Computed values

CsTiO(NO3)3 (P2_1, no. 4) was studied in DFT (r2SCAN), where its average volume per atom equals 16 A^3/atom.

AlSi8S (P-3m1, no. 164) was studied in rev-vdW-DF2, where its crystallographic density D_x equals 2.27 g/cm³ and its energy above the convex hull of competing phases equals 11 meV per atom.

Within DFT (r2SCAN), Y2PaRu2 (Fdd2) is found to have an enthalpy of formation of -0.5 eV/atom.

Ba4CoOs2O12 (R-3m, no. 166) was studied in DFT (r2SCAN) (remark: the magnetic order is undecided), where its maximum local magnetic moment equals 2.68 Bohr magnetons, its magnetisation μ_0M equals 0.00 T and its modulus of the electron spin polarization P(E_F) equals 0.00 %.

Within hybrid DFT (HSE06), Ca6FeN5 (C2, no. 5) is found to have a computed minimum direct band gap of 1.86 eV.

Within r²SCAN+U, NaCuO2 (sodium cuprate(III)) (Cmcm, no. 63) is found to have a shear modulus G of 33 GPa and a Young's modulus of elasticity of 85 GPa.

CaP3NOF18 (P3, no. 143) was studied in r²SCAN+rVV10, where its crystallographic density D_x equals 2.67 g/cm³, its energy above the convex hull of competing phases equals 13 meV per atom and its E_coh per atom equals 4.26 eV/atom.

Within r²SCAN+U, Li5Cu3Ti4O12 (C2/m) is found to have a clamped-ion dielectric permittivity ε(∞) of 5.25, a lowest optical phonon frequency at Γ of 68 cm^-1, a highest phonon frequency at Γ with the non-analytical term correction of 784 cm^-1, a lowest IR-active phonon frequency of 74 cm^-1 and a zero-frequency birefringence of 2.18.

Within r²SCAN, from the Fermi surface, Ta2CN (P-6m2, no. 187) is found to have a direction-averaged plasma frequency of 4.74 eV.

Within hybrid DFT (HSE06), BeAl2SiN4 (I-42m, no. 121) is found to have a computed energy gap of 4.7 eV.

AgMgVO4 (Pnma, no. 62) was studied in hybrid DFT (HSE06), where its average volume per atom equals 12 A^3/atom.

Within rev-vdW-DF2, CuTe5 (C2/m) is found to have an average volume per atom of 28 A^3/atom.